## La2PtNi3As4 (space group #21), Ag_{Ni} (5-fold site), 1 in 9
r²SCAN results
density of states N(E) averaged over approximately EF ± 0.4 eV: 0.437 states/eV per atom